Computed values

We ran PBEsol on monoclinic PtFe<sub>4</sub>Ni<sub>3</sub> [C2] (+4.5% uniaxial deformation along [100], cell otherwise fixed) and found that its density of states N(E) averaged over approximately E<sub>F</sub> ± 0.2 eV is 0.961 states/eV per atom, its spin polarisation in the vicinity of the Fermi level is -61.08 %, its largest on-site spin moment is 2.745 μ_B, its strain energy E<sub>s</sub> is 24.23 meV atom⁻¹ and its uniaxial tensile stress (negative in compression) is 13.70 GPa.
When orthorhombic AgCuCoSn [Pmmm] (shear strain of +1.5% between the [010] and [100] directions) is calculated with LAK, the density of states N(E) averaged over approximately E<sub>F</sub> ± 0.2 eV is 0.701 states/eV per atom, the ⟨v<sub>F</sub>⟩ is 3.439 10⁵ m/s, the strain energy E<sub>s</sub> is 0.918 meV atom⁻¹ and the shearing stress (τ) is 1.222 GPa.
We ran r2SCAN on cubic PtAg<sub>3</sub> [Pm-3m] (shear strain of +2.4% between the [001] and [110] directions) and found that its density of states N(E) averaged over approximately E<sub>F</sub> ± 0.2 eV is 0.250 states/eV per atom, its ⟨v<sub>F</sub>⟩ is 9.608 10⁵ m/s, its strain energy E<sub>s</sub> is 1.469 meV atom⁻¹ and its shearing stress (τ) is 1.298 GPa.
When trigonal FeCoSi [P3m1] (+2% biaxial (11-20) strain at constant perpendicular cell length) is calculated with PBEsol, the density of states N(E) averaged over approximately E<sub>F</sub> ± 0.2 eV is 0.592 states/eV per atom, the spin polarisation in the vicinity of the Fermi level is -7.88 %, the largest on-site spin moment is 2.673 μ_B and the mean in-plane normal stress in the tension-positive convention is 9.653 GPa.
We ran SCAN+rVV10 on cubic MoCd<sub>6</sub> [Fm-3m] (remark: doubtful) and found that its density of states N(E) averaged over approximately E<sub>F</sub> ± 0.2 eV is 0.372 states/eV per atom, its spin polarisation in the vicinity of the Fermi level is -68.15 % and its largest on-site spin moment is 0.261 μ_B.
When rhombohedral Pt<sub>3</sub>CuSi<sub>6</sub> [R-3m] is calculated with r2SCAN, the density of states N(E) averaged over approximately E<sub>F</sub> ± 0.2 eV is 0.198 states/eV per atom.
We ran WC on cubic W<sub>6</sub>SnPb [Pm-3] and found that its density of states N(E) averaged over approximately E<sub>F</sub> ± 0.2 eV is 0.542 states/eV per atom.
When Y2AlBN4 [P-6m2] is calculated with PBEsol, the density of states N(E) averaged over approximately E<sub>F</sub> ± 0.2 eV is 0.508 states/eV per atom.